Simulation summary

[a search for hops corrected in HSE06 (with a learned potential, which alone relaxed some or all structures)] HfZnSr2O5 [#46], ion: Cu, by: interstitial, directions: 1: copper interstitial migration energy along the most favorable pathway (HSE06) = 0.7 eV
[HSE] Na12Nb4O17 [#1]: cell volume per atom = 12.2 Å^3/atom
[r2SCAN+rVV10] Zn2NCl [#33]: G = 27 GPa, modulus of elasticity = 69 GPa
[r²SCAN] Ni2Sb [#129]: G = 46.7 GPa, modulus of elasticity = 127 GPa